substrate-free Hf₀.₅Zr₀.₅O₂ film with a thickness of 6 cation layers, cut parallel to the (010) plane of the polar Pca21 crystal, polar axis c, Hf and Zr in alternate planes, 2×1 cell, bare, doped with 1 Ti for Hf per 53 Å² cell, dopants in the second cation layer
functional: LDA on r2SCAN+rVV10 geometries
remark: not checked against measurements
solution energy (taking up rutile TiO2 and giving off monoclinic HfO2): -0.268 eV per Ti
change on doping in the vacuum-level step (face near the dopants minus far face): -0.17 eV